| Formula | Symmetry | Case | Method | Remark | Result |
|---|---|---|---|---|---|
| amorphous Al2O3 with 7.2 OH per nm² | - | Cl atom (no bond to the surface; accepting 2 H bonds from O) of reacted Si(nPr)Cl3 (split into C3H7Cl2Si (on O) and Cl (with no bond to the surface)), coverage 0.90 per nm² | PBEsol ΔSCF on r²SCAN+rVV10 geometries | not checked against measurements; one small patch, and a learned potential made the glass; the surface is metastable, as it has a lower form; other products may be lower | core-level Cl 2p3/2 binding-energy shift (relative to Cl bonded to Si in gaseous Si(nPr)Cl3) -3.16 eV |
| gaseous InHCl2 | - | name: dichlorohydridoindium | ωB97M-V without VV10//ωB97X-D3(BJ) | - | dipole moment 2.52 D |
| Hf(OiPr)4 adsorbed on Ru(0001), with a quarter layer of O in hcp hollows (2×2) | - | coverage 0.57 per nm², intact | vdW-DF2 | not checked against measurements; counts from the monomer, though the vapour can be largely dimers | adsorption energy (negative if bound) -1.93 eV |
| 4H-SiC (P63mc) doped with 7.6×10²⁰ cm⁻³ N (1.56% of the C sublattice) | - | periodic array of neutral dopants, site beside 4 Si (quasi-cubic), at the undoped r2SCAN lattice, site symmetry 3m, no spin-orbit coupling | HSE06 on r²SCAN geometries | not checked against measurements; another form is close in energy, and other methods may prefer it | Fermi level above the conduction band edge (undoped host with as many electrons in rigid bands) 0.288 eV; density of states at the Fermi level (undoped host with as many electrons in rigid bands) 5.6e+21 per eV per cm³ |
| C DB backed by three Si atoms near the 4H-SiC(0001)/Al2O3 interface | - | 1.0 Å into the 4H-SiC from interface 2, the C face, (000-1), of 4H-SiC against Al2O3, total charge +1, reaction: C-H → bare C + H in a nearby bond | r²SCAN + harmonic transition-state theory | one path at one site in one model; the products have a lower arrangement; only H's modes are counted; no tunnelling; the same calculation in HSE06 missed its lab check | kinetic isotope effect on the reverse rate, hydrogen over deuterium (at 125 °C) 3.5; kinetic isotope effect on the reverse rate, hydrogen over deuterium (at 400 °C) 2.2 |
| gas-phase reaction Sc(NEtMe)3 → Sc(NEtMe)2 + NEtMe | - | - | PBE0-D3(BJ) | not checked against measurements | bond dissociation enthalpy at 298 K 348.3 kJ/mol; reaction entropy at 298 K and 1 bar 206 J/(mol K) |
| substrate-free HfO2 film 3 cation layers thick, cut parallel to the (110) plane of the tetragonal P42/nmc crystal | - | indexed on a 3.6 × 3.6 × 5.2 Å cell, bare | r²SCAN+rVV10 | this method missed its lab check; the film left that phase as it relaxed, and what it became depends on the search | change from the bulk in the spacing between cation layers 1 and 2 (counted from the surface, mean of both faces) 7.7 % |
| Co_n (n = 4) on an α-cristobalite SiO2(101) slab carrying 4.9 surface Si-CH3 units per nm² | - | - | r²SCAN+rVV10 | this method missed its lab check; reactions weren't searched for, so a lower one may exist | energy of a form that breaks surface bonds, relative to the lowest intact form -0.51 eV |
| gas-phase dissociation c-C6H12⁺ → C6H11⁺ (SMILES [CH]1CCCCC1) + H | - | parent molecule: cyclohexane | ωB97M-V//ωB97X-D3(BJ) | not checked against measurements | dissociation energy at 0 K 1.38 eV |
| MoF5 on Mo/N-terminated β-Mo2N(001) | - | - | r²SCAN+rVV10//rev-vdW-DF2 | the same calculation in rev-vdW-DF2 missed its lab check on binding energies; may include the slab's own magnetism | harmonic free energy of adsorption at 10 Pa (200 °C) -4.81 eV; harmonic free energy of adsorption at 10 Pa (300 °C) -4.49 eV; harmonic free energy of adsorption at 10 Pa (400 °C) -4.18 eV |
| α-TeO2 | P4_12_12, No. 92 | Ge-for-Te substitution (GeTe) | r²SCAN with HSE06 band edges | - | zero phonon line (hole capture at charge -2) 2.45 eV; relaxation energy (hole capture at charge -2) 1.10 eV; mean phonon energy (hole capture at charge -2) 53 meV; lower bound on the Huang Rhys factor (hole capture at charge -2) 20.9; classical barrier to nonradiative capture (hole capture at charge -2) 0.41 eV; emission width at 300 K (hole capture at charge -2) 0.65 eV |
| aqueous etch step in which acid hydrolysis with H3O⁺ breaks the Si-N bond of Si(NH2)2-NH in silicon nitride modeled as the ring cluster Si(NH2)2NH(SiH2NH)2 | - | 3 further explicit waters, etchant at 1 mol/L, an alternative to the lowest path found, associative path | LC-ωPBE-D3(BJ)/SMD//B3LYP-D4 | this method missed its lab check; ωB97M-V's Si-N barriers are far below those from measured etch rates | Gibbs energy barrier at 25 °C (largest rise from the reactants or any minimum reached first) 35.1 kJ/mol |
| [Co(C2H3N3)(H2O)5]²⁺(aq) | - | octahedral, quartet, ligand bound by 1 ring N, protonated at ring N; ligand, in any protonation state: 1,2,4-triazole | B3LYP-D4/C-PCM with 12 explicit outer waters | - | mean bond length from Co to the ligand's ring N 2.108 Å; mean bond length from Co to water 2.158 Å; number of hydrogen bonds donated to the outer waters 11; number of hydrogen bonds accepted from the outer waters 5 |
| amorphous In-Ga-Zn oxide (In:Ga:Zn = 2:1:1) | - | O atom (bonded to 2 In and 1 Ga; 2.68 Å from the defect) at interstitial H (charge -1; as a hydroxyl; nearest metals In at 2.5 Å, Zn at 2.5 Å, In at 2.6 Å, In at 2.6 Å and Zn at 2.7 Å) | HSE06 on r²SCAN geometries | such values missed their lab check; a learned potential made the glass; metals trap two of the electrons, and in HSE06 such forms are almost never as stable as charge +1 | quadrupole coupling C_Q of ¹⁷O 5.86 MHz |
| N on O's site in amorphous In-Ga oxide (In:Ga = 2:1) | - | at an O site originally bonded to Ga at 1.92 Å, Ga at 1.93 Å, In at 2.12 Å, In at 2.17 Å | HSE06 | a learned potential made the glass; not checked against measurements, and a related check on crystals missed; one site in one model | reaction energy of filling the O vacancy (negative if favourable) (from ½N2, charge 0 when empty and -1 when filled, Fermi level at the conduction band minimum) -0.14 eV; reaction energy of filling the O vacancy (negative if favourable) (from ½N2, charge +2 when empty and -1 when filled, Fermi level at the conduction band minimum) 0.37 eV |
| SiON wet-etch step in which H3PO4 cleaves the Si-N bond of the model cluster Si(OSiH3)(NH2)2-NHSiH3 in water | - | 3 further explicit waters, etchant at 1 mol/L, associative path | ωB97M-V/SMD//B3LYP-D4 | this method missed its lab check | electronic energy of the reactant complex relative to the separated reactants -68.7 kJ/mol; electronic energy of the first transition state relative to the separated reactants (Si-O forms) -74.9 kJ/mol; electronic energy of the first intermediate relative to the separated reactants (adduct) -116.8 kJ/mol; electronic energy of the second transition state relative to the separated reactants (H transfer) -101.7 kJ/mol; electronic energy of the second intermediate relative to the separated reactants (adduct) -144.2 kJ/mol; electronic energy of the third transition state relative to the separated reactants (Si-O forms) -122.1 kJ/mol |
| bare Co(0001) surface | - | ordered monolayer of the sulfonic acid C12H26O3S (R-SO3H → RSO3* + ½ H2, R = dodecyl), 4.76 molecules per nm², 1 per cell | rev-vdW-DF2 | - | number of gauche bonds in the tails 0 per cell; mean number of bonds to the surface 2 per molecule; mean bond length from the molecule's O to the surface's Co 1.99 Å |
| isolated neutral Se–Pt atom pair | - | lowest electronic state found, head-on collision, by centre-of-mass energy | scalar-relativistic CCSD(T) | not checked against measurements; lacks spin-orbit coupling, which matters here | distance of closest approach (at 1 eV) 1.744 Å; distance of closest approach (at 3 eV) 1.690 Å; distance of closest approach (at 10 eV) 1.567 Å; distance of closest approach (at 30 eV) 1.391 Å; distance of closest approach (at 100 eV) 1.156 Å |
| GaInZnO4 | R3m, No. 160 | Mg-for-Ga substitution (MgGa), ordered model, charge -1, no free-carrier scattering, averaged over directions | PBEsol (partly with r²SCAN force constants) + T-matrix and Boltzmann transport | the same calculation in r2SCAN missed its lab check on dopants that give free carriers; the defect's scattering is probably a little low; the real, disordered material conducts heat much less well | lattice thermal conductivity at 300 K (1e17 defects/cm³) 23.2 W/(m K); lattice thermal conductivity at 300 K (1e18 defects/cm³) 23.2 W/(m K); lattice thermal conductivity at 300 K (1e19 defects/cm³) 23.1 W/(m K); lattice thermal conductivity at 300 K (1e20 defects/cm³) 22.3 W/(m K); lattice thermal conductivity at 300 K (1e21 defects/cm³) 18.0 W/(m K) |
| the gas-phase insertion ZnCl2 + SiH2 → Zn(SiH2Cl)Cl | - | - | CCSD(T)//ωB97X-D3(BJ) | - | reaction enthalpy at 298 K -214.5 kJ/mol |
| GaAs | F-43m, No. 216 | in shear on (111) along [11-2], other stresses relaxed | r2SCAN | this method missed its lab check | ideal shear strength (first peak of the true stress) 6.37 GPa; ratio of the ideal strength to the shear modulus 0.164 |
| the aqueous oxidation of the Si-Si bond of SiH2(OH)-SiH(SiH3)2 (a cluster model of silicon) by H2O2 | - | 3 further explicit waters, etchant at 1 mol/L, multistep oxidation | PBE0-D3(BJ)/SMD//B3LYP-D4 | this method missed its lab check; in ωB97M-V/SMD it lies below a neighboring minimum, so is no barrier from that side | Gibbs energy of the first transition state relative to the separated reactants (Si-O forms and H transfer, 25 °C) 64.3 kJ/mol |
| β-Si3N4(0001) with surface group densities of 6.0 nm⁻² for NH2 and 6.0 nm⁻² for NH | - | etch step (*N)2(*NH)Si(SH) + H2O(g) → (*N)2(*NH)Si(OH) + H2S(g) (H2O replacing SH), 1.50 nm² cell | RPBE//r²SCAN+rVV10 | not checked against measurements | adsorption energy before reaction (negative if bound) -0.13 eV; reaction energy (from the separated reactants to the separated products) -0.71 eV; reaction energy (from the separated reactants to the adsorbed products, before desorption) -0.71 eV; desorption energy of the gaseous product 0.00 eV |
| wet-chemical Si-H bond oxidation by aqueous HOCl in a Si(SiH3)3-H cluster representing silicon | - | 3 further explicit waters, etchant at 1 mol/L, one-step oxidation | LC-ωPBE-D3(BJ)/SMD//B3LYP-D4 | this method missed its lab check | Gibbs energy of the reactant complex relative to the separated reactants (25 °C) 28.4 kJ/mol; Gibbs energy of the transition state relative to the separated reactants (Si-O forms, H-O forms, Si-H breaks, O-Cl breaks and 2 H transfers, 25 °C) 170.2 kJ/mol; Gibbs energy of the product complex relative to the separated reactants (25 °C) -316.5 kJ/mol |